DFT results

Task: estimate the GGA-PBEsol result for the trigonal PdCo₂NiGe₂ (112̄0) surface (P3m1) (8.0 Å thick layer).
Answer: net magnetization 0.3 μB per atom

Q: What does r2SCAN+D3(BJ) give for a substitutional chlorine impurity at the selenium site (site 3 of 4) in monoclinic silicon(IV) selenide (SiSe₂) (P2₁/c) (1 out of 32)?
A: The lattice parameter a is 6.367 Å, the b is 16.94 Å, the c-axis length is 6.265 Å, the avg. dopant–NN distance (2 neighbors) is 2.601 Å and the relative change in mean atomic volume is 1.494 %.

Task: estimate the WC result for a substitutional aluminum impurity at the gallium site (4-fold site) in orthorhombic Sr₂Ni₄Ga₃Sn (C222) (1 out of 9).
Answer: DOS within ~0.4 eV of E_F 0.597 states/eV per atom

Task: estimate the GGA-PBEsol result for a substitutional zinc impurity at the silver site (5-fold site) in tetragonal BaAg₃Sn (I4mm) (1 out of 15).
Answer: substitution energy -0.3 eV

Q: What does r²SCAN give for Pt5Pd4 (Immm)?
A: The lattice parameter a is 2.778 Å, the b is 8.348 Å, the c-axis length is 11.75 Å, the density is 17.08 g/cc, the mean nearest-neighbour (NN) spacing is 2.760 Å and the separation of the closest pair of atoms is 2.757 Å.

Task: estimate the GGA-PBEsol result for RbCdSbBr6 (P312).
Answer: bulk elastic modulus 12 GPa

Task: estimate the r²SCAN result for tetragonal ordered LiZn₀.₅Cd₀.₅As (P4̄m2).
Answer: computed energy gap 0.7 eV

Q: What does GGA-PBEsol give for the (100) surface of CaGa2Al2 (P4/nmm) (4.3 Å film)?
A: The E_surf is 0.9 J/m^2.

Q: What does GGA-PBEsol give for a neutral Br vacancy (site 3 of 3) in Sr4SbBr5 (C2/m) (30-atom cell, from the pure elements)?
A: The defect formation enthalpy ΔH_f is 4.1 eV.

Q: What does r²SCAN give for the tetragonal Ta₅Ru (110) surface (P4/mmm) (11.3 Å thick layer)?
A: The work function φ is 4.6 eV.

Q: What does r²SCAN give for the (110) surface of V3C (Cmcm) (8.4 Å film)?
A: The DOS within ~0.2 eV of E_F is 0.656 states/eV per atom.

Q: What does PET-OMAD-S+D3(BJ) (machine-learned potential) give for a substitutional boron impurity at the carbon site (5-fold site) in monoclinic dimagnesium tricarbide (Mg₂C₃) (C2/m) (1 out of 36)?
A: The substitution energy is 1.1 eV.